Computed values

r2SCAN+rVV10 predicts that the reaction [C2H6N]* + Ru(EtCp)2 → EtCp* + [C2H6N]Ru(EtCp) (Ru(EtCp)2 = bis(ethylcyclopentadienyl)ruthenium) at a full inhibitor layer of (dimethylamino)trimethylsilane (bound by SiMe3(NMe2) → SiC3H9* + C2H6N*; 0.8 per nm²) on bare amorphous HfO2 (1.19 nm² cell) (remark: an unconfirmed saddle; one patch of a glass that a learned potential made) has a reacting Ru-N distance at the transition state of 2.19 Å, a reacting C-Hf distance at the transition state of 3.76 Å, a reacting Ru-C distance at the transition state (shortest of 5) of 2.13 Å, a reacting Ru-C distance at the transition state (longest of 5) of 2.64 Å and a reacting N-Hf distance at the transition state of 2.23 Å.
transition-state theory on rev-vdW-DF2//r2SCAN+rVV10 predicts that the reaction Mo(PhEt)2 → Mo(PhEt)* + PhEt (Mo(PhEt)2 = bis(ethylbenzene)molybdenum) on a-SiO2 surface terminated by 4.1 Si-CH3 nm⁻² (cell footprint 1.45 nm², gas pressure set to 10 Pa) (remark: this method missed its lab check on sticking probabilities; a higher saddle may lie on the way; a lower path may exist; an unconfirmed saddle; from a constrained structure, not a true saddle; may include the release of crowding strain; one patch of a glass that a learned potential made; the slab may have a lower form) has a log10 of the net rate per site in s⁻¹, ignoring competing reactions (150 °C) of -22.0, a log10 of the net rate per site in s⁻¹, ignoring competing reactions (250 °C) of -16.8, a log10 of the net rate per site in s⁻¹, ignoring competing reactions (350 °C) of -13.4 and a log10 of the net rate per site in s⁻¹, ignoring competing reactions (450 °C) of -10.9.
transition-state theory on r2SCAN+rVV10 gives the reaction Ru(tmm)(CO)3 → Ru(tmm)(CO)2* + CO* (Ru(tmm)(CO)3 = tricarbonyl(trimethylenemethane)ruthenium) at a full inhibitor layer of methanesulfonic acid (bound by MeSO3H → CH3SO3* + ½ H2; 5.6 per nm²), less one molecule per cell, on bare TiN(100) (1.78 nm² cell, gas at 10 Pa) (remark: not checked against measurements; its electronic state is in doubt; the product can fall back, so it assumes a further step that takes 1 s; with estimated vibrations) a log10 of the net rate per site in s⁻¹, ignoring competing reactions (150 °C) of -15.7, a log10 of the net rate per site in s⁻¹, ignoring competing reactions (250 °C) of -15.1 and a log10 of the net rate per site in s⁻¹, ignoring competing reactions (350 °C) of -14.8.
optB88-vdW//r2SCAN+rVV10 gives the reaction Ru(tmm)(CO)3 → C7H5O3Ru* + H* (by C-H scission; Ru(tmm)(CO)3 = tricarbonyl(trimethylenemethane)ruthenium) at a full inhibitor layer of aniline (bound by aniline → C6H6N* + ½ H2; 2.7 per nm²) on clean (110) surface of tungsten (supercell area of 1.48 nm²) (remark: not checked against measurements; an unconfirmed saddle) a transition-state energy (relative to the separated reactants) of 1.13 eV, an activation barrier (from the adsorbed state) of 1.95 eV and a shift of the transition-state energy by the inhibitor (inhibited less uninhibited surface, each at its best site) of 5.72 eV.